Computed values

crystal, space group, case, method, largest atomic shift in the host crystal [angstrom]
W3GeSi5, Cm, "neutral C interstitial, 27-atom cell", PBE, 0.227
Cd1 S1 Se1 Zn1, "P3m1, No. 156", "neutral S interstitial, supercell of 36 atoms", PBE, 1.045
Al2 In1 P3, "P3m1, No. 156", "neutral In interstitial, supercell of 24 atoms", PBE, 1.494
CdCl2-type CdBr2, -, "neutral Br interstitial, supercell of 36 atoms", PBE+D3(BJ), 1.953
alpha-Si3N4, -, "neutral N interstitial, supercell of 28 atoms", PBE, 0.439
ordered In0.8Ga0.2As, "Cm, No. 8", "neutral In interstitial, supercell of 30 atoms", PBE, 0.179
rock-salt ScN, -, "neutral C interstitial defect, supercell of 32 atoms", PBEsol, 0.574
Al3 Cd2 Cr1 S8, "R-3m, No. 166", "neutral N interstitial defect, supercell of 28 atoms", r2SCAN, 0.608